Simulation summary

According to transition-state theory on HSE06-D3(BJ)//r2SCAN+rVV10, the reaction O-SiMe2Cl* + H2O → O-SiMe2(OH)* + HCl (co-reactant's ligand exchange; following O-H* + SiMe2Cl2 → O-SiMe2Cl* + HCl; the grafted Si is bonded to one O of the surface) on α-cristobalite SiO2(101) with 4.9 single silanols per nm² (1.63 nm² cell) (remark: r2SCAN+rVV10 missed its lab check on barriers; a higher saddle may lie on the way) has a log10 of the rate constant of crossing the barrier in s⁻¹ (from the adsorbed state, 300 °C) of 1.1 and a log10 of the rate constant of crossing the barrier in s⁻¹ (from the adsorbed state, 400 °C) of 2.5.